LiMgP in R-3m, #166 was studied in PBEsol+D3(BJ), where its shear modulus (VRH average) equals 41.78 GPa, its E_Hill equals 100.6 GPa, its elastic stiffness coefficient c11 equals 121.1 GPa, its elastic stiffness coefficient c12 equals 34.04 GPa and its elastic stiffness coefficient c13 equals 23.75 GPa. Within PET-OMat-S (machine-learned potential), Al2CuRh in Fm-3m, #225 is found to have a shear modulus (VRH average) of 51.04 GPa, an E_Hill of 137.7 GPa, an elastic stiffness coefficient c11 of 178.9 GPa, an elastic stiffness coefficient c12 of 138.1 GPa, an elastic stiffness coefficient c44 of 92.54 GPa and a Poisson's ratio (Voigt–Reuss–Hill average) of 0.349. AgC2Na in P4/mmm, #123 was studied in MACE-MPA-0 (machine-learned potential), where its shear modulus (VRH average) equals 17.65 GPa, its E_Hill equals 45.61 GPa, its elastic stiffness coefficient c11 equals 43.33 GPa, its elastic stiffness coefficient c12 equals 9.22 GPa, its elastic stiffness coefficient c13 equals 11.40 GPa and its elastic stiffness coefficient c33 equals 276.9 GPa. Within PET-MAD-S 1.6 (machine-learned potential), Al2As4MgSn in I-42m, #121 is found to have a shear modulus (VRH average) of 29.73 GPa, an E_Hill of 76.40 GPa, an elastic stiffness coefficient c11 of 84.26 GPa, an elastic stiffness coefficient c12 of 46.42 GPa, an elastic stiffness coefficient c13 of 46.48 GPa and an elastic stiffness coefficient c33 of 85.73 GPa.